DFT results

Task: estimate the r2SCAN meta-GGA result for LaTi₂Ga₄ (space group I4/mmm).
Answer: volume 18.6 Å^3/atom

Task: estimate the DFT (PBEsol) result for LaYZn₄Ga₄ (space group Cmmm).
Answer: volume 18.3 Å^3/atom

Q: What does PET-MAD-S 1.6 (machine-learned potential) give for SrMgZnGe2 (space group I-4m2)?
A: The volume is 21.7 Å^3/atom.

Task: estimate the r2SCAN meta-GGA result for V₂WFe (space group Fm-3m).
Answer: volume 13.0 Å^3/atom

Q: What does MACE-MPA-0 (machine-learned potential) give for SrIn₅ (space group Cmmm)?
A: The volume is 28.4 Å^3/atom.

Task: estimate the DFT (PBEsol) result for Ru4RhAl5 (space group P4/m).
Answer: volume 13.2 Å^3/atom

Q: What does r2SCAN meta-GGA give for In2AlAs3 (space group Imm2)?
A: The volume is 26.4 Å^3/atom.

Q: What does PET-OMAD-S+D3(BJ) (machine-learned potential) give for NaAg₂Cl₃ (space group I4/mmm)?
A: The volume is 19.7 Å^3/atom.

Task: estimate the MACE-MPA-0 (machine-learned potential) result for Cd₆Zn₆S₉Te₂Se (space group P31m).
Answer: volume 25.1 Å^3/atom

Q: What does r2SCAN meta-GGA give for MgTiZn (space group P4/nmm)?
A: The volume is 17.5 Å^3/atom.

Task: estimate the SevenNet-l3i5 (machine-learned potential) result for La3Pt2CuIn3 (space group P-62m).
Answer: volume 24.2 Å^3/atom

Task: estimate the DFT (PBEsol) result for La2Cu4As3 (space group I-4m2).
Answer: volume 18.8 Å^3/atom